DFT results

formula; symmetry; system; method; remark; lowest optical phonon at the zone centre (negative if imaginary) [cm⁻¹]
WS2; #194; +1.2% biaxial strain in the (0001) plane; PBE+D3(BJ); -; 28.60
BaCaHf2O6; #123; -; GGA-PBEsol; -; -131.7
SrTiO3; P4mm; -; r2SCAN+D3(BJ)-ATM; doubtful; -27.62
MgCdTe2; #123; -1.5% uniaxial strain along [001]; PET-OMAD-S (machine-learned potential); -; 20.53